{"compound": "gaseous SeBr(NH2)", "system": "name: amidobromoselenium", "method": "ωB97X-D3(BJ)", "Hirshfeld atomic charge of Se [e]": 0.13, "Hirshfeld atomic charge of Br [e]": -0.14, "net charge on the amido ligand from Hirshfeld population analysis [e]": 0.01}
{"compound": "Ga-Zn-O in the amorphous phase (Ga:Zn at. ratio 5:1)", "system": "Ga atom (bonded to 5 O at 1.85 to 2.13 Å), defect-free, melt-quenched sample 1", "method": "HSE06 on r²SCAN geometries", "remark": "such values missed their lab check; a learned potential made the glass", "quadrupole interaction constant C_Q of the ⁷¹Ga nucleus [MHz]": 13.3}
{"compound": "2H-WSe2", "space_group": "P63/mmc", "system": "interstitial H next to interstitial H, 2H polytype, at the measured lattice, charge 0", "method": "r2SCAN meta-GGA", "average Bader charge of 6 Se atoms 2.5 Å from the defect center [e]": -0.53, "average Bader charge of 6 W atoms 3.8 Å from the defect center [e]": 1.08, "average Bader charge of 2 Se atoms 4.1 Å from the defect center [e]": -0.54, "average Bader charge of 6 W atoms 5.0 Å from the defect center [e]": 1.08}
{"compound": "OH-terminated amorphous HfO2 (6.7 OH nm⁻²)", "system": "reaction O-H* + Ti(NMe2)4 → O-Ti(NMe2)3* + HNMe2 (Ti(NMe2)4 = tetrakis(dimethylamido)titanium), 1.19 nm² supercell", "method": "HSE06-D3(BJ)//r²SCAN+rVV10", "remark": "r2SCAN+rVV10 missed its lab check on barriers; includes a rearrangement of the surface; one patch of a glass that a learned potential made; other bonds change too", "activation barrier from the adsorbed state [eV]": 0.15}
{"compound": "gallium arsenide (GaAs)", "system": "Ga-on-As antisite, charge +1, spin 3/2, about Td symmetry, nucleus: Ga with 3 As at 2.44 Å and 1 Ga at 2.56 Å, 2.56 Å from the atom with the most spin, mean of 4 alike", "method": "HSE06 hybrid DFT", "remark": "the ground state is unsure; the isotropic part lacks core polarization", "isotropic hf interaction constant a of ⁶⁹Ga [MHz]": 56.6, "anisotropic part (A∥ − a_iso)/2 of the ⁶⁹Ga hyperfine interaction [MHz]": 21.5}
{"compound": "amorphous InGaZnO4 (cooled at 270 K/ps)", "system": "96 O atoms, defect-free, quenched sample 1", "method": "r2SCAN meta-GGA", "remark": "not checked against measurements; a learned potential made the glass", "mean O 1s core-level binding-energy shift in the initial-state approximation for the 6 sites coordinated by 2 Ga and 1 Zn, referenced to the mean of all O sites [eV]": 0.03, "mean O 1s core-level binding-energy shift in the initial-state approximation for the 7 sites coordinated by 1 Ga and 2 Zn, referenced to the mean of all O sites [eV]": -0.28, "mean O 1s core-level binding-energy shift in the initial-state approximation for the 8 sites coordinated by 2 In and 1 Ga, referenced to the mean of all O sites [eV]": -0.13, "mean O 1s core-level binding-energy shift in the initial-state approximation for the 3 sites coordinated by 2 In and 2 Ga, referenced to the mean of all O sites [eV]": 0.33, "mean initial-state ΔEB(O 1s) of the 7 atoms bonded to 2 In, 1 Ga and 1 Zn (vs. mean of all O) [eV]": 0.36, "mean O 1s core-level binding-energy shift in the initial-state approximation for the 4 sites coordinated by 2 In and 1 Zn, referenced to the mean of all O sites [eV]": -0.16}
{"compound": "near-interface V_O, SiO2 on the polar faces of GaN", "system": "interface 1, GaN (0001) (Ga face)/amorphous SiO2, d = 4.4 Å into the SiO2, site bonded to 2 Si atoms", "method": "HSE06 hybrid DFT", "remark": "one site in one model; shallow levels aren't counted; the defect moves or rebonds away from this site", "sole stable charge state within the GaN band gap [e]": 2}
{"compound": "bcc Mo(110) / CrB-type HfAl(001) junction", "system": "layers bottom-up, 12:5 surface cells, max. strain 2.6%, close-packed directions parallel", "method": "r²SCAN + Landauer transport", "remark": "this method missed its lab check on sharp joins of pure metals; an idealized interface; it has moments that may be an artifact", "Sharvin-corrected specific resistance [fΩ m²]": 2.88, "mean electron reflection probability for incidence from the lower Mo [%]": 80.4, "average reflection probability of electrons arriving from the overlying HfAl [%]": 47.0, "conductance per area from the Landauer formula [×10¹⁵ S/m²]": 0.2212}
{"compound": "oxygen vacancy in amorphous gallium–zinc oxide (Ga:Zn atomic ratio 2:1)", "system": "168-atom supercell, sample 1, EF at the CBM, referenced to ½O2", "method": "HISS", "remark": "a learned potential made the glass; not checked against measurements", "E_f + Em (lowest formation energy, long-range migration barrier), q = +2 [eV]": 6.25}
{"compound": "a stack of amorphous HfO2 on monolayer MoS2", "system": "interface 2", "method": "TASK", "remark": "one small model of the interface; the same calculation in HSE06 missed its lab check", "valence band offset (VBM of monolayer MoS2 less that of amorphous HfO2) [eV]": 0.42, "conduction band offset (CBM of amorphous HfO2 less that of monolayer MoS2) [eV]": 3.14}
{"compound": "electron-induced heterolytic cleavage Nb(SiH3)Cl4 → Nb(SiH3)Cl3⁺ + Cl⁻ in the gas phase", "method": "B2GP-PLYP-D3(BJ)//ωB97X-D3(BJ)", "remark": "not checked against measurements", "thermochemical reaction threshold ΔE(0 K) [eV]": 7.45}
{"compound": "amorphous In-Ga-Zn oxide (In:Ga:Zn = 4:1:1)", "system": "O atom (bonded to 3 In; to 3 In and 1 Zn without the defect; 2.36 Å from the defect) at an O vacancy (charge +2; the missing O was bonded to 3 In and 1 Ga; nearest metals In at 2.2 Å, Ga at 2.2 Å, In at 2.4 Å, In at 2.7 Å and Zn at 3.0 Å)", "method": "LAK on r²SCAN geometries", "remark": "such values missed their lab check; a learned potential made the glass; includes a lasting rearrangement of the glass", "electric quadrupole coupling constant C_Q of the O-17 nucleus [MHz]": 5.30}
{"compound": "hydrogen adatom on fluorine-precovered rhodium (111) (13.9 × 10¹⁴ F atoms/cm²)", "system": "surface cell area 1.01 nm²", "method": "rev-vdW-DF2", "remark": "an adsorbed atom has sunk below the surface", "net Bader charge of the adsorbate [e]": -0.09, "adsorption-induced work function change [eV]": -0.01, "upper end of the adsorbate's harmonic vibrational spectrum [cm^-1]": 806}
{"compound": "amorphous In-Ga-Zn oxide (In:Ga:Zn = 2:1:1)", "system": "O atom (bonded to 2 In, 1 Ga and 1 Zn; 3.46 Å from the defect) at an O vacancy (charge +2; the missing O was bonded to 1 In and 2 Ga; nearest metals In at 2.1 Å, Ga at 2.6 Å, Ga at 2.7 Å, Zn at 3.2 Å and In at 3.3 Å)", "method": "r2SCAN meta-GGA", "remark": "such values missed their lab check; a learned potential made the glass", "electric quadrupole coupling constant C_Q of the O-17 nucleus [MHz]": -2.54, "quadrupolar asymmetry": 0.41}
{"compound": "4H-silicon carbide", "system": "Mo-for-Si substitution, 1×10²⁰ cm⁻³ defects of charge +2 on quasi-cubic Si sites of the 4H lattice, mean over crystal directions, ignoring scattering by free carriers", "method": "r²SCAN + T-matrix and Boltzmann transport", "remark": "this method missed its lab check on dopants that give free carriers", "lattice thermal conductivity at room temperature with defect scattering from the mass difference only [W/(m K)]": 192}
{"compound": "the gas-phase dissociative ionization e⁻ + CHI2 → CI2⁺ + H + 2 e⁻", "method": "CCSD(T)//ωB97X-D3(BJ)", "remark": "not checked against measurements", "thermochemical reaction threshold ΔE(0 K) [eV]": 11.95}
{"compound": "bare TiN(100) slab", "system": "RuO4 adsorbed on a full inhibitor layer of trichloro(propyl)silane (bound by Si(nPr)Cl3 → SiC3H7Cl2* + Cl*; 1.7 per nm²), 1.78 nm² supercell", "method": "transition-state theory on optB88-vdW//r²SCAN+rVV10", "remark": "not checked against measurements; its electronic state is in doubt; with estimated vibrations", "activation energy of non-dissociative desorption at 250 °C (Arrhenius) [eV]": 5.45, "log10(k_des/s⁻¹) for molecular desorption at 150 °C": -47.2, "log10(k_des/s⁻¹) for molecular desorption at 250 °C": -34.7, "log10(k_des/s⁻¹) for molecular desorption at 350 °C": -26.3}
{"compound": "amorphous multicomponent oxide with In, Ga and Zn cations in a mole ratio of 1:3:2", "system": "In atom (bonded to 5 O; 1.98 Å from the defect) at an O vacancy (charge +2; the missing O was bonded to 2 In and 2 Zn; nearest metals In at 2.0 Å, In at 2.2 Å, Zn at 2.7 Å, Zn at 3.2 Å and Zn at 3.7 Å)", "method": "r2SCAN meta-GGA", "remark": "not checked against measurements; a learned potential made the glass; without the cell's charged background, about 0.2 eV higher per unit of positive charge; with the core hole its sign may differ", "ΔEB(In 1s, initial state) with respect to the pristine-film In average [eV]": 0.66, "initial-state In 1s core-level binding energy shift relative to the same atom in the defect-free structure [eV]": 0.51}
{"compound": "clean C54-TiSi2(001)", "system": "surface Ti atom (bonded to H and 7 Si, and to C of the adsorbate; 0.1 Å below the adsorbate-free surface's top heavy atom) beside reacted Ta(NtBu)(NEt2)3 (split into C12H29N3Ta (on Si and Ti) and C4H10N (on Si and Ti)), θ = 0.64 nm⁻²", "method": "RPBE ΔSCF on r²SCAN+rVV10 geometries", "remark": "its lab check passed, but had no case like this; the thin slab distorts; the surface is metastable, as it has a lower form; other products may be lower", "Ti 2p3/2 relative binding energy (substrate line set to zero) [eV]": 0.22}
{"compound": "gaseous AsMe⁺", "system": "doublet, cation of: methylarsenic", "method": "ωB97X-D3(BJ)", "zero point energy (ZPE) [eV]": 0.927, "lowest harmonic vibrational frequency [cm^-1]": 513, "maximum harmonic vibrational wavenumber [cm^-1]": 3145}
{"compound": "gas-phase DEA channel C2F5 + e⁻ → CF3⁻ + CF2", "system": "parent molecule: pentafluoroethyl radical", "method": "B2GP-PLYP-D3(BJ)//ωB97X-D3(BJ)", "remark": "not checked against measurements", "thermochemical reaction threshold ΔE(0 K) [eV]": 0.77}
{"compound": "La on Al's site in a stack of amorphous Al2O3 between Mo(110) electrodes with 6.2 more O per nm²", "system": "5.5 Å from the electrode's outer plane at interface 1, in the amorphous Al2O3, at a site bonded to 5 O, 8.9×10¹³ per cm²", "method": "r2SCAN meta-GGA", "remark": "one site in one model; the defect moves or rebonds away from this site; another charge is nearly as low", "electrons donated by the defect to the electrode (Bader)": -0.20, "Bader charge on La [e]": 2.23, "nearest-neighbor distance of the La atom, to O [Å]": 2.29}
{"compound": "single Cu adatom on the Ta(110) surface alloy with 25 at.% Ni in the outermost layer", "method": "r²SCAN+rVV10", "remark": "this method missed its lab check on metal adatoms; the program warned about an electronic state; the slab's magnetism may be an artefact; the added element's arrangement is assumed", "adsorption energy relative to the free atom (negative = bound) [eV]": -3.993}
{"compound": "In2O3 glass", "system": "reaction In-O + HF → In-F + H-O of one molecule with one In-O bond, at one 2.05 Å bond picked for a low product, with the attacked In bonded to 5 O, and the leaving O to 3 In at angles of 100° and 141° to the bond, in the product", "method": "r²SCAN+rVV10", "remark": "a learned potential made the glass; other bonds change too; the molecule falls apart with no barrier; the attacked bond doesn't fully break", "distance between the attacked In and the leaving O [Å]": 2.28, "In(attacked)–F(molecule) distance [Å]": 2.13, "separation between the incoming molecule's F and the transferred H [Å]": 3.48, "d(O_leaving–H_transferred) [Å]": 1.04}